CsLi2F3 (Immm, no. 71) by WC → V/N 13 Å³/atom
Hg5AuCu2 (I4/mmm) by hybrid DFT (HSE06) → average DOS within approximately ±0.4 eV of the Fermi level 0.271 states/eV per atom, maximum zone-centre vibrational frequency of the computational cell 139.6 cm⁻¹
Cd2SnGeAs4 (I-42m) by DFT (LDA) → V/N 26 Å³/atom
ScAl3N4 (Amm2, no. 38), biaxial ε∥ = -1%, (010) plane by DFT (r2SCAN) (remark: without LO-TO splitting) → highest-frequency Γ mode without LO–TO splitting 750 cm⁻¹